First-principles data

Formula	Space group	System	Method	Remark	Formation energy with Fermi level at valence band top (charge +1) [eV]	Formation energy with Fermi level at valence band top (charge 0) [eV]
monoclinic ordered Hf₀.₅Ti₀.₅O₂	P2/c, no. 13	Nb atom occupying a Hf lattice site, in the growth that favours it most	r2SCAN with HSE06 band edges	further charges may be stable	-3.03	0.50